Calculated properties

crystal & space group & theory & result & experiment \\
\hline
La3Cu3As4 & I-43d & r2SCAN+rVV10 & density 7.26 g/cm³; energy above competing phases 95 meV/atom; cohesive energy 4.78 eV/atom & - \\
URhGe & P-62m & DFT-r2SCAN & density 12.12 g/cm³; energy above competing phases 18 meV/atom; cohesive energy 5.65 eV/atom; states at Fermi level 0.89 per eV per atom & - \\
lutetium trichloride & No. 194 & r2SCAN+rVV10 & density 3.80 g/cm³; energy above competing phases 116 meV/atom; cohesive energy 4.64 eV/atom & LuCl3 (monoclinic, C2/m): density 3.98 g/cm³ (298 K, X-ray density) \\
Cs10Pd3Pt2 & Immm & DFT-PBE & density 4.56 g/cm³; cohesive energy 1.94 eV/atom & - \\
Na2TiF6 & P-3m1 & DFT-r2SCAN & density 2.89 g/cm³; energy above competing phases 37 meV/atom; cohesive energy 4.77 eV/atom & density 2.78 g/cm³ (hexagonal) \\
BaCaSn & No. 189 & DFT-PBE & density 4.26 g/cm³; energy above competing phases 35 meV/atom; cohesive energy 2.97 eV/atom; states at Fermi level 0.02 per eV per atom & - \\
Gd$_{2}$NCl$_{2}$F & No. 115 & DFT-PBE & density 6.36 g/cm³; cohesive energy 5.20 eV/atom & - \\
Mn2VAl & Fm-3m & DFT-r2SCAN & density 5.62 g/cm³; energy above competing phases -32 meV/atom; cohesive energy 4.04 eV/atom; states at Fermi level 0.42 per eV per atom & - \\
Cu$_{3}$Cd(OH)$_{6}$Cl$_{2}$ & No. 166 & r2SCAN+rVV10 & density 3.99 g/cm³; energy above competing phases 4 meV/atom; cohesive energy 3.67 eV/atom & - \\
Mn$_{2}$RhGeO$_{6}$ & No. 146 & r2SCAN+U & density 5.99 g/cm³; energy above competing phases 44 meV/atom; states at Fermi level 0.28 per eV per atom & - \\
La2ScNbO7 & Imma & DFT-r2SCAN & density 5.77 g/cm³; energy above competing phases 17 meV/atom; cohesive energy 7.07 eV/atom & - \\
ScPtZn & No. 63 & DFT-r2SCAN & density 9.88 g/cm³; cohesive energy 4.74 eV/atom; states at Fermi level 0.44 per eV per atom & - \\
ScSiTe$_{3}$ & No. 148 & r2SCAN+rVV10 & density 4.94 g/cm³; energy above competing phases -47 meV/atom; cohesive energy 4.09 eV/atom & - \\
Ti$_{2}$Sb & No. 139 & DFT-r2SCAN & density 6.37 g/cm³; cohesive energy 4.52 eV/atom; states at Fermi level 0.697 per eV per atom & - \\
HfWN$_{2}$ & No. 194 & DFT-r2SCAN & density 14.95 g/cm³; energy above competing phases 424 meV/atom; cohesive energy 6.81 eV/atom; states at Fermi level 0.18 per eV per atom & - \\
Be₂AlCl₂F₅ & C2/m & DFT-r2SCAN & density 2.27 g/cm³; energy above competing phases 24 meV/atom; cohesive energy 4.89 eV/atom & - \\